Calculated properties

Experimentally, ScN (Fm-3m) has a band gap of 0.9 eV. HSE gives rock-salt ScN [Fm3̄m] (remark: doubtful: the step to a band edge, which was taken from another method's bands, may not hold here) a calculated band gap of 0.93 eV.
PET-MAD-S 1.6 (machine-learned potential) predicts that orthorhombic HfO₂ [Pca2₁] (+2% biaxial strain in the (001) plane, other dimensions held) has an energy relative to the unstrained cell of 13.79 meV/atom and a mean in-plane stress, positive in tension of 9.073 GPa.